crystal; space group; case; functional; enthalpy relative to the P63mc (form 1) structure [meV/atom]
3C-SiC; F-43m; at 12 GPa; non-SCC DFTB (tight binding); -8.77